PBEsol ΔSCF on r2SCAN+rVV10 geometries gives a Cl atom (bonded to Hf of the surface) of reacted HCl (split into Cl (on Hf) and H (on O)) on hydroxylated monoclinic HfO2(-111), with 2.3 terminal OH and 2.3 bridging OH per nm² (coverage 0.76 per nm²) (remark: its lab check passed, but had no case like this; other products may be lower) a core-level Cl 2p3/2 binding energy (from the vacuum level of the adsorbate-free surface, calibrated to one measured line) of 202.94 eV.